First-principles data

Cl_i defect in amorphous In-Ga-Zn oxide, cation ratio In:Ga:Zn = 1:1:4 (site where it sits as a chloride ion in charge state -1, Cl bonded to two Zn atoms at 2.38 and 2.83 Å, EF at the CBM, relative to ½Cl2) was studied in DFT-HSE06 (remark: a learned potential made the glass; not checked against measurements; one site in one model), where its E_form, charge state -1 equals -1.48 eV. CH4 adsorbed on Si-terminated ZrSi2(021) (axes c < a < b) was studied in detailed balance with unit sticking on rev-vdW-DF2 (remark: this method missed its lab check on binding energies), where its base-10 logarithm of the desorption rate constant in s⁻¹ at 200 °C equals 11.3, its base-10 logarithm of the desorption rate constant in s⁻¹ at 300 °C equals 11.3 and its base-10 logarithm of the desorption rate constant in s⁻¹ at 400 °C equals 11.3. An O vacancy (charge +2; 0.3 Å into the amorphous Al2O3 from the interface; nearest its centre are O at 0.2 Å, Al at 1.7 Å and Hf at 2.1 Å) in a stack of bilayer of a-HfO2 on top of a-Al2O3 was studied in PBEsol on HSE06 geometries (remark: atoms' shifts narrowly missed their lab check; one small model of the interface; includes a wider rearrangement of the stack; atoms move off their sites; the defect has rebonded away from its first site), where its defect-induced initial-state ΔEB(O 1s) for one atom at a distance of 0.2 Å from the defect center equals 0.19 eV, its defect-induced initial-state ΔEB(Al 2p) for one atom at a distance of 1.7 Å from the defect center equals 0.46 eV, its defect-induced initial-state ΔEB(Hf 4f) for one atom at a distance of 2.1 Å from the defect center equals 0.07 eV, its defect-induced initial-state ΔEB(Hf 4f) for one atom at a distance of 2.2 Å from the defect center equals 0.68 eV, its initial-state O 1s core-level shift (CLS) in binding energy due to the defect for a single atom at 2.4 Å from its centre (lower in value of 2 inequivalent sites there) equals -0.06 eV and its initial-state O 1s BE shift due to the defect for the atom with the higher of 2 distinct values 2.4 Å from its center equals 0.81 eV. Within rev-vdW-DF2, the reaction of Ir(CH2CHCHCH2)* with O* forming Ir* and CH2CHCH(CH2)O* on Ir(111) (remark: the saddle is only one stage's, and another may be higher; a much lower path may exist; DFT didn't follow the whole path) is found to have an Ir-C bond length in the transition state (breaking bond) of 2.10 Å, a forming C-O bond distance at the TS of 2.03 Å, an imaginary frequency of the transition state (magnitude, rigid slab) of 265 cm⁻¹, a net adsorbate charge at the transition state from Bader analysis of -0.30 e and a zero-point vibrational energy correction to the forward reaction barrier of -0.05 eV. Within r2SCAN+rVV10//rev-vdW-DF2, CH2NC(CH3)NCH* → CHNC(CH3)NCH* + H* on Al/Co-terminated CoAl(110) (remark: the same calculation in rev-vdW-DF2 missed its lab check; the slab's lower magnetic state isn't used) is found to have an activation energy from the adsorbed reactant of 0.22 eV. The oxygen–oxygen complex (O_{i}–O_{i}) in 4H-SiC (4H polytype, charge +1, spin 1/2, about Cs symmetry, nucleus: O with 1 C at 1.39 Å and 2 Si at 1.70 to 1.71 Å, part of the defect, 1.39 Å from the atom with the most spin) was studied in DFT-HSE06 (remark: this charge is never the stable one), where its site-projected net spin of p character (PAW sphere) equals 0.013 electrons. Within PBE0-D3(BJ)/SMD//B3LYP-D4, the aqueous cleavage of the Si-Si bond of SiF-Si across the dimer of a nine-atom cage cut from Si(100) and capped with H (a cluster model of silicon) by HF (extra explicit waters: 3, etchant: 1 M, mechanism: associative) (remark: this method missed its lab check) is found to have a ΔG of the reactant complex vs. separated reactants (25 °C) of 28.4 kJ/mol, a ΔG‡(TS1) vs. separated reactants (Si–F formation + H transfer, 25 °C) of 56.4 kJ/mol, a free energy of intermediate 1 (adduct) at 25 °C with respect to the separated reactants of 49.9 kJ/mol, a free energy of the second transition state (Si–Si bond breaking) with respect to the isolated reactants at 25 °C of 74.3 kJ/mol, a relative free energy of the bond-cleaved second intermediate bearing a new group on its center (25 °C, sum of isolated reactants set to zero) of 67.8 kJ/mol and a ΔG of the product complex vs. separated reactants (25 °C) of -46.3 kJ/mol. Within r2SCAN+rVV10, a structurally rearranged OH-functionalized amorphous InGaZnO4 surface following OH-to-Br ligand exchange at 0.9 nm⁻² (1.16 nm² slab cell) (remark: one patch of a glass that a learned potential made) is found to have a mean net atomic charge (Bader) before modification, surface In that gains 1 added Br neighbours of 1.98 e, a mean net atomic charge (Bader) after modification, surface In with 1 added Br neighbours of 1.89 e, an average initial length of the In–O back bonds left unbroken by the modification, for surface In atoms that bond to 1 added Br of 2.209 Å and a post-modification average In–O back-bond distance (unbroken bonds) at surface In sites with 1 added Br of 2.217 Å.